DFT results

A C atom (bonded to 3 H and N; C-N 1.40 Å; one of 3 alike) of intact adsorbed Al(NMe2)3 on Ru(0001)-p(2×2)-O (θ = 1/4, hcp sites) (areal coverage of 0.99 per square nanometer) was studied in PBEsol ΔSCF on r2SCAN+rVV10 geometries (remark: not checked against measurements), where its core-level C 1s binding-energy shift (relative to C bonded to 3 H and N in gaseous Al(NMe2)3, after adding the adsorbate-free surface's work function) equals -0.77 eV. the gas-phase dissociative ionization e⁻ + CuCp(PMe3) → CuCp⁺ + PMe3 + 2 e⁻ was studied in B2GP-PLYP-D3(BJ)//ωB97X-D3(BJ) (remark: not checked against measurements), where its thermochemical threshold energy at 0 K equals 10.03 eV. gaseous HfCpBr2 (name: dibromo(cyclopentadienyl)hafnium) was studied in ωB97M-V//ωB97X-D3(BJ) (remark: not checked against measurements), where its vertical ionization energy equals 6.77 eV, its adiabatic ionization energy equals 6.69 eV and its vertical electron affinity equals 0.68 eV. a single iridium adatom at a close-packed step of Rh(100) was studied in transition-state theory on r2SCAN+rVV10 with PBEsol's prefactor (remark: this method missed its lab check on barriers; the program warned about an electronic state; the slab's magnetism may be an artefact), where its rate per path of hopping on the terrace (25 °C) equals 2.5e-09 s⁻¹, its rate per path of hopping on the terrace (100 °C) equals 4.1e-05 s⁻¹, its rate per path of hopping on the terrace (250 °C) equals 2.5 s⁻¹ and its rate per path of hopping on the terrace (400 °C) equals 1100 s⁻¹. A Gd dopant on a Hf site in tetragonal hafnia was studied in r2SCAN meta-GGA (remark: this charge state isn't settled), where its distance from the Gd atom to its nearest neighbour, O (charge +1) equals 2.20 Å and its displacement of the Gd atom from the lattice site (charge +1) equals 0.05 Å. Within ωB97M-V/SMD//B3LYP-D4, the wet-etch step in which OH⁻(aq) cleaves the Zn-O bond of Zn(OH)(H2O)2-OSn(OH)3 (a cluster standing in for IGZO, ITO or another oxide of In, Ga, Zn or Sn) (3 additional explicit water molecules, 1 M etchant, hydrolysis) (remark: this method missed its lab check; the change with temperature is unreliable; the metal has fewer neighbors than in many solids, so may react far more easily than its film; the metal may hold too few waters; ωB97M-V's barriers on metals are below measured ones; forms with a further bridge, which can be much lower, were left out) is found to have a Gibbs energy barrier at 80 °C (largest rise from the reactants or any minimum reached first) of 60.8 kJ/mol and a log10 of the Eyring rate per bond in s⁻¹ (80 °C, 1 mol/L of etchant) of 3.9. The reaction CuCl* + CNCH3(g) → CuCl(CNCH3)* at the added Cu atom (originally bonded to 3 Cu) on Cu(111) with one atom added on the surface (lateral cell area of 1.37 nm²) was studied in rev-vdW-DF2//r2SCAN+rVV10 (remark: not checked against measurements), where its reaction energy of the ligand's uptake equals -1.56 eV. Within r2SCAN+rVV10, one Ne atom in methyl-terminated OSG (SiCOH) with Me/Si = 1.0 (Si22C22O33H66 cell) (bottleneck of one cell, d(center–nearest atom) = 1.87 Å in the unperturbed host, guest–host d_min = 2.29 Å for Ne···H) (remark: the glass is a bond-switching model; the gas only turns or shifts at the saddle) is found to have a length of the hop over the barrier of 0.6 Å, a largest net move of an atom of the glass in the hop over the barrier of 1.0 Å, a barrier of that single hop from its shallower side (at coarser settings) of 0.00 eV and a barrier of that single hop from its deeper side (at coarser settings) of 0.02 eV.